Calculated properties

Si8Ge3Sn5 in No. 1, As substitutional on Sn (As_Sn) (next to 1 Ge and 3 Si), 1 out of 10 by DFT-r2SCAN (remark: doubtful) -> substitution energy 0.47 eV